Computed values

We ran r2SCAN+U on Cr<sub>2</sub>MnO<sub>6</sub> in P2<sub>1</sub> and found that its density is 5.04 g/cm³ and its states at Fermi level is 0.123 per eV per atom.